Computed values

bare W(110), tetrakis(dimethylamido)hafnium adsorbed on a full inhibitor layer of pyrrole (bound by pyrrole → C4H4N* + ½ H2; 4.7 per nm²), less one molecule per cell,, 1.48 nm² cell by transition-state theory on r2SCAN+rVV10 (remark: not checked against measurements; with estimated vibrations) -> k_B T² d ln k_des/dT for molecular desorption at 250 °C 1.07 eV, log10 A (s⁻¹), molecular desorption, 250 °C 19.1, common logarithm of k_des in s⁻¹ for the molecularly adsorbed species leaving intact at 150 °C 6.3, common logarithm of k_des in s⁻¹ for the molecularly adsorbed species leaving intact at 250 °C 8.8, common logarithm of k_des in s⁻¹ for the molecularly adsorbed species leaving intact at 350 °C 10.4
amorphous SiO2 surface bearing 4.1 OH groups per nm², Mo(CO)6 adsorbed on a full inhibitor layer of bis(dimethylamino)dimethylsilane (bound by SiMe2(NMe2)2 + H* → SiC4H12N* + C2H7N; 2.1 per nm²), 1.45 nm² supercell by transition-state theory on r2SCAN+rVV10 (remark: not checked against measurements; one patch of a glass that a learned potential made; the slab has a lower form; with estimated vibrations) -> k_B T² d ln k_des/dT for molecular desorption at 250 °C 0.43 eV, log10 A (s⁻¹), molecular desorption, 250 °C 16.4, common logarithm of k_des in s⁻¹ for the molecularly adsorbed species leaving intact at 150 °C 11.2, common logarithm of k_des in s⁻¹ for the molecularly adsorbed species leaving intact at 250 °C 12.2, common logarithm of k_des in s⁻¹ for the molecularly adsorbed species leaving intact at 350 °C 12.9